[r2SCAN+rVV10] ordered ReS0.4Se0.8Te0.8 [P3m1]: density of states within about 0.4 eV of the Fermi level = 0.738 states/eV per atom
[OFR2] intermetallic V4Pd5Pt3 [C2], +3% biaxial strain in the (001) plane: density of states within about 0.4 eV of the Fermi level = 0.833 states/eV per atom